| compound | system | functional | remark | ionisation energy (polarization's positive face) [eV] | ionisation energy (polarization's negative face) [eV] | electron affinity (polarization's positive face) [eV] | electron affinity (polarization's negative face) [eV] | calculated band gap (counting any surface states) [eV] |
|---|---|---|---|---|---|---|---|---|
| vacuum-separated ZrO2 (011) slab containing 6 cation planes and constructed from the non-centrosymmetric orthorhombic structure (space group Pca2_1) | polar axis c, with 1 × (OH⁻ added on the positive face and H⁺ added on the negative face) per 38 Å² cell | HSE06 on r2SCAN+rVV10 geometries | not checked against measurements; sensitive to the arrangement of H; the k-mesh can miss a band edge | 7.67 | 6.49 | 2.76 | 1.59 | 4.90 |